First-principles data

(V_O + H) near the interface of GaN(0001) with overlying Al2SiO5, 1.1 Å into amorphous Al2SiO5 from interface 2 (N face, (000-1), of GaN); hybrid DFT (HSE06) (remark: one site in one model; not checked against measurements); H binding energy, E_F at the bottom of the GaN conduction band, reference interstitial H 2.8 Å into amorphous Al2SiO5, positive when bound -0.04 eV